First-principles data

Within LDA, the (010) surface of Ag2CuSn (P21/m) (4.5 Å film) (remark: doubtful: it includes the strain energy of another functional's geometry) is found to have a surface energy γ of 0.99 J/m^2.
A (11-20)-oriented surface of In2AlP2As (P3m1) (film thickness 8.3 Å) was studied in PW91 (remark: doubtful: it includes the strain energy of another functional's geometry), where its surface energy γ equals 0.65 J/m^2.
The (11-20) surface of CrNbC2 (P-6m2) (7.3 Å film) was studied in PET-MAD-S 1.6 (machine-learned potential), where its surface energy γ equals 2.92 J/m^2.
Within PBE, a (010)-oriented surface of NbWMo (Fmm2) (film thickness 6.7 Å) (remark: doubtful: it includes the strain energy of another functional's geometry) is found to have a surface energy γ of 2.90 J/m^2.
Within PBEsol, a (100)-oriented surface of Fe5Ni2 (C2/m) (film thickness 8.2 Å) is found to have a surface energy γ of 2.71 J/m^2.
A (100)-oriented surface of FeCo2Ni2 (C2/m) (film thickness 3.5 Å) was studied in MEAM (force field), where its surface energy γ equals 2.07 J/m^2.
When the (001) surface of KCl (Fm-3m) is measured, the surface energy is 0.11 J/m² ((001) face, extrapolated to 0 K, cleavage or contact angle). The (001) surface of rock-salt KCl (Fm-3m) (12.5 Å film) was studied in WC (remark: doubtful: it includes the strain energy of another functional's geometry), where its surface energy γ equals 0.11 J/m^2.
Within PBEsol, a (100)-oriented surface of LaRhSi3 (I4mm) (film thickness 8.6 Å) (remark: doubtful: it includes the strain energy of another functional's geometry) is found to have a surface energy γ of 1.38 J/m^2.